Simulation summary

- ammonium lithium sulfate(110) surface (space group Pna21), O-terminated, with 2 H beneath, from the bulk band edges: hybrid DFT (HSE06) E_vac − E_CBM 0.51 eV